Calculated properties

| Formula | Symmetry | Theory | Volume [Å³ per atom] |
|---|---|---|---|
| RbCaCrCl6 | P-31c | r2SCAN+U+rVV10 | 30 |